Calculated properties

NbSe4W [P-6m2] / r2SCAN / width of the clear window above the lowest plasmon 0.03 eV / width of the hyperbolic range of photon energy 0.23 eV / chroma C* 8 / lightness L* 66 / redness a* -1 / yellowness b* -8